| Formula | Case | Theory | Isotope shift of the harmonic wavenumber (¹⁰B in place of ¹¹B at the defect's B) [cm-1] |
|---|---|---|---|
| Si | boron at a substitutional site next to germanium at a substitutional site (B_{Si}–Ge_{Si}), charge -1, C3v symmetry, local vibrational mode: the 2nd highest of 2 | r2SCAN | 23.0 |